Calculated properties

PBEsol run on Zr₄PtCu(100) surface in I422, #97, film thickness 6.6 Å finished: WF = 3.42 eV
N12 run on SrAg₂In₅, (010) slab, ~12 Å thick, indexed on the ordered crystal's axes, outermost In replaced by Pb finished: WF = 3.27 eV
r2SCAN run on AgCu2AuSn2 in Cmcm, (010) surface, 6.3 Å film finished: WF = 4.25 eV
HSEsol run on CaFeNiAs₂(100) surface in I4̄m2, #119, film thickness 6.0 Å (remark: not the ground state; doubtful) finished: WF = 3.96 eV
optPBE-vdW run on HfVS₂Se₂ in Cm, #8, isolated sheet, 2 layers thick (remark: doubtful) finished: WF = 5.86 eV
PBEsol run on LaPdAuGe2, (100) film, about 9 Å thick (on the ordered crystal's own axes), with Cd for the outermost Au finished: WF = 4.17 eV
HSE06 run on Ta₃WSe₈, neutral v_Ta center (site 1 of 3) in a sheet, simulation box of 36 atoms finished: WF = 5.60 eV
HSE06 run on Ta₄Ga₂N(100) surface in Pbam, #55, film thickness 7.2 Å finished: WF = 4.33 eV
HSE06 run on La₂C₂O(010) surface in C2/c, #15, film thickness 6.4 Å finished: WF = 1.86 eV
HSE06 run on Ti₂NbSb(110) surface in P4/mmm, #123, film thickness 12.2 Å finished: WF = 4.23 eV
r2SCAN run on Y₆N₅F, (010) slab, parent-cubic {110} orientation, with a thickness of about 10 Å finished: WF = 2.94 eV
HSE06 run on Zr₂FeSi₂(100) surface in P4/mbm, #127, film thickness 12.3 Å finished: WF = 3.65 eV
PBEsol run on AuAg₄In, (100) slab, ~13 Å thick, indexed on the ordered crystal's axes, outermost Ag replaced by Ni finished: WF = 4.76 eV
PBEsol run on Au4Cu4In in I4/m, (100) surface, 16.1 Å film finished: WF = 4.52 eV
HSE06 run on PdNiAu₂Sn₆(010) surface in P2₁/c, #14, film thickness 12.8 Å finished: WF = 4.32 eV
r2SCAN run on Co₃Ni₂O₈(100) surface in C2/m, #12, film thickness 13.3 Å finished: WF = 5.62 eV
PBEsol run on Ca₂PF(010) surface in Pmmn, #59, film thickness 6.4 Å finished: WF = 2.57 eV
TASK run on MgHf₄N₅, (001) slab, parent-cubic {100} orientation, with a thickness of about 9 Å finished: WF = 0.76 eV
LDA run on Mg₂ZrTi(110) surface in P4mm, #99, film thickness 8.4 Å finished: WF = 3.73 eV
TM run on La₃In₂Ga(101̄0) surface in P3̄m1, #164, film thickness 4.7 Å finished: WF = 3.04 eV
PBEsol run on Sr₂PtNiO₆(112̄0) surface in R3̄, #148, film thickness 8.3 Å finished: WF = 5.59 eV
HISS+SOC run on Mg₂LaZn₄(100) surface in I4/mmm, #139, film thickness 3.5 Å finished: WF = 3.85 eV
r2SCAN run on Mg3AuAg2, (101) film, about 9 Å thick ({310} on the underlying cubic axes), with Cd for the outermost Ag finished: WF = 3.68 eV
r2SCAN run on L12 DyAl₃(111) surface, film thickness 4.9 Å finished: WF = 3.23 eV